Computed values

compound  case  functional  remark  result
gas-phase reaction e + Zn(NCO)₂ → NCO⁺ + Zn(NCO) + 2e  -  PBE0-D3(BJ)//ωB97X-D3(BJ)  not checked against measurements  thermochemical onset at 0 K 16.05 eV
gas-phase ion-pair formation e⁻ + SnH2(NMe2) → SnH2⁺ (as loosely held pieces) + NMe2⁻ + e⁻  -  ωB97M-V//ωB97X-D3(BJ)  not checked against measurements  thermochemical onset at 0 K 8.80 eV
clean GaN(000-1)-2×2 with Ga adatoms  reaction AlCl3(g) → AlCl2* + Cl* (dissociative adsorption; AlCl2 goes to the N rest atom and Cl to the Ga adatom) at an adatom and the nearest rest atom (bare Ga and bare N), 1.05 nm² cell  r2SCAN+rVV10  -  R(Al-N) in the transition-state geometry, new bond 1.79 Å; R(Cl-Ga) in the transition-state geometry, new bond 2.16 Å; transition-state interatomic distance of the Al–Cl bond broken in the reaction 3.82 Å; lower bound on ν_imag at the transition state 68 cm⁻¹
the gas-phase ion-pair formation e⁻ + GaF(NH2) → Ga(NH2)⁺ + F⁻ + e⁻  -  ωB97M-V//ωB97X-D3(BJ)  not checked against measurements  thermochemical onset at 0 K 8.59 eV